Simulation summary

With LAK on r²SCAN+rVV10 geometries, we obtain for F-substituted 2H-WSe₂ (P63/mmc, 1% of Se replaced, N_F = 3.2×10²⁰ cm⁻³) (bulk layered crystal, periodic array of neutral dopants, at the undoped r2SCAN+rVV10 lattice, site symmetry m, no spin-orbit coupling) (remark: not checked against measurements; another form is close in energy, and other methods may prefer it) a percentage contribution of fluorine to the conduction band minimum (CBM) of 0.6 % and an E_c(minority spin) − E_c(majority spin) of -0.005 eV.